Calculated properties

HgZnSeTe [Pmn21, no. 31], (010) slab, 8.7-Å-thick slab by DFT-LDA → surface energy per unit area 0.27 J m-2